Computed values

- ordered Cu2Cd0.5Zn0.5O4 in I-4m2: derived from AMSET without the carriers' screening of phonons (r²SCAN's bands fitted to HSE06's, with spin-orbit coupling), and from the phonons' Boltzmann equation (r²SCAN) peak figure of merit with electrons at 900 K for the lattice scaled from 300 K 0.3